| compound | symmetry | case | theory | remark | result | experiment |
|---|---|---|---|---|---|---|
| RbAlW2O8 | P-3m1 | - | DFT (r2SCAN) | - | volume per atom 16.8 Å^3/atom | - |
| SrZrSe3 (strontium zirconium selenide) | Pnma | - | hybrid DFT (HSE06) | - | calculated Eg (direct) 0.75 eV | - |
| ZnCo4O5 | I-4m2 | - | hybrid DFT (HSE06) | - | calculated Eg (direct) 2.41 eV; calculated density 5.33 g/cm3 | - |
| UFe2SiC | Cmcm | - | DFT-PBE | - | volume per atom 12.9 Å^3/atom | - |
| ordered Mg0.5Cd0.5I2 | Cm | gap: HSE06, wavelength: 589, thickness: 500 | an independent-particle absorption spectrum (r2SCAN+rVV10, shifted to HSE06's gap) | - | reciprocal dispersive power 18.0 | - |
| Bi2Ge7Te10 | R3m | - | r2SCAN+rVV10 | - | E_f -0.09 eV/atom | - |
| RbVF4 | P4/mmm | - | r2SCAN+U | - | calculated density 3.61 g/cm3; decomposition energy (negative if stable) 23 meV atom⁻¹ | - |
| Rb2VOCl4 | P4mm | - | r2SCAN+U | the magnetic order is undecided | net spin moment 0.12 μB/atom | - |
| Ba3Zr2S7 | Cmcm | - | r2SCAN+rVV10 | - | calculated density 4.26 g/cm3; decomposition energy (negative if stable) 0 meV atom⁻¹; cohesive energy Ec 5.56 eV/atom | - |
| NiRhAs | P4/nmm | - | DFT-PBE | - | E_f -0.39 eV/atom | - |
| Li3Co2Fe2O8 | C2/m | - | r2SCAN+U | - | E_f -1.62 eV/atom | - |
| Rb3GdCl6 | P21/c | - | r2SCAN+rVV10 | - | calculated density 3.11 g/cm3; decomposition energy (negative if stable) 22 meV atom⁻¹; cohesive energy Ec 3.95 eV/atom | - |
| Na5Ir3O12 | R-3 | - | DFT (r2SCAN) | - | largest atom-resolved magnetic moment 0.22 μ_B; μ0M 0.10 T; modulus of the electron spin polarization P(EF) 100 %; energy change from FM to the most stable non-FM ordering 5 meV per magnetic atom | - |
| PbGeTeO6 | P312 | - | DFT (r2SCAN) | - | calculated density 6.77 g/cm3; decomposition energy (negative if stable) -36 meV atom⁻¹; cohesive energy Ec 4.33 eV/atom | - |
| LuMg3 | C2/m | without spin polarization | DFT (r2SCAN) | - | calculated energy band gap 0.00 eV | - |
| LiNiCrF6 | P42nm | - | DFT (r2SCAN) | - | calculated energy band gap 2.81 eV | - |
| MgMn2Te3 | P4/nmm | - | r2SCAN+rVV10 | - | net spin moment 0.00 μB/atom | - |
| Ta4PdSi | P4/mcc | without spin polarization | DFT (r2SCAN) | - | E_f -0.34 eV/atom | - |
| Ba2NiRhO6 | Fm-3m | - | r2SCAN+U | - | calculated density 6.84 g/cm3; decomposition energy (negative if stable) 19 meV atom⁻¹ | - |
| Sr4P2Te | R-3m | - | hybrid DFT (HSE06) | - | calculated Eg (direct) 2.52 eV; calculated density 3.80 g/cm3; decomposition energy (negative if stable) 18 meV atom⁻¹ | - |
| RuCuAl2 | Fm-3m | - | DFT (r2SCAN) | - | rigidity modulus 60 GPa; tensile modulus 163 GPa | - |
| Ta9C8O2 | R-3m | - | r2SCAN+rVV10 | - | E_f -0.99 eV/atom | - |
| LaTe2 | Pnma | - | DFT-PBE | - | calculated density 6.72 g/cm3; decomposition energy (negative if stable) 129 meV atom⁻¹; cohesive energy Ec 4.29 eV/atom; DOS at the Fermi level 0.98 per eV per atom | LaTe2 (Fe2As structure, P4/nmm): density 6.82 g/cm³ |
| LuIrH6 | R-3m | - | DFT-PBE | - | E_f -0.31 eV/atom | - |